{"formula": "CaO₆Y₂Zr", "sg": "Ibca, No. 73", "xc": "r2SCAN meta-GGA", "volume [Å³/atom]": 14.3}
{"formula": "Cu₃RbS₂", "sg": "P3̄m1, No. 164", "xc": "DFT (PBE)", "volume [Å³/atom]": 26.4}